Ti3Co2Cu in P4/mmm | LDA (VWN) | calculated energy gap 0.00 eV
Sc3CoPt2 in P4/mmm, at 12 GPa | PBEsol+SOC | calculated energy gap 0.00 eV
C14H8AuBi6O2 in P-1, at 3 GPa | HSE06+D3(BJ) | calculated energy gap 0.00 eV
C4H8CuN2O4 in P21/c, at 2 GPa | r²SCAN+D3(BJ) | calculated energy gap 1.70 eV
CrSCl in P3m1, at 2 GPa | r²SCAN+rVV10 | calculated energy gap 1.75 eV
Ru2CoAl3 in Cmmm | LDA | calculated energy gap 0.00 eV
UCoP2 in P4/nmm | HSE06 | calculated energy gap 0.00 eV
In3GaAl2Sb5P in Cm | HSE06 | calculated energy gap 0.90 eV
TiSi2C3 in P3m1 | LDA | calculated energy gap 0.00 eV
Ag6SO6 in R-3 | r²SCAN0 | calculated energy gap 1.88 eV
Ta4MoSSe9 in R3m | rev-vdW-DF2 | calculated energy gap 0.00 eV
LiSeO4 in P-1 | N12-SX | calculated energy gap 5.29 eV